First-principles data

Formula  System  Functional  Remark  Quadrupole coupling C_Q of ⁶⁷Zn [MHz]
amorphous In-Ga-Zn-O (In:Ga:Zn = 1:2:1)  Zn atom (bonded to 4 O at 1.93 to 2.12 Å), defect-free, quenched sample 6  LAK on r2SCAN geometries  such values missed their lab check; a learned potential made the glass  42.1